## zinc-blende aluminum phosphide(110) slab, thickness t = 3.9 Å
HSE06 hybrid DFT results
ionisation energy: 6.55 eV

## boron phosphide [I$\bar{4}$m2], neutral boron-site vacancy, 32-atom supercell at +1.5% (001) epitaxial strain
DFT (PBE) results
average outward breathing displacement of the defect's nearest neighbours: 0.043 Å
max. displacement of host atoms: 0.050 Å

## ordered Hf$_{0.2}$Zr$_{0.8}$Se$_2$ [R$\bar{3}$m], neutral selenium-site vacancy (site 2 of 5), 45-atom cell, chemical potentials of the pure elements
r2SCAN meta-GGA results
remark: doubtful: it includes the strain energy of another functional's geometry
defect formation enthalpy ΔH$_f$: 0.19 eV

## ScPb2NbO6 [Amm2], neutral Nb interstitial, 30-atom cell, from the pure elements
DFT-LDA results
defect formation enthalpy ΔH$_f$: 2.97 eV